Computed values

## triclinic C20Br14N4 (P-1, no. 2), at 3 GPa
r2SCAN+D3(BJ) results
volume: 16.6 Å³/atom

## Sr2CuO2I (R-3m), -1.6% biaxial strain in the (0001) plane
TASK results
theoretical smallest direct gap: 3.453 eV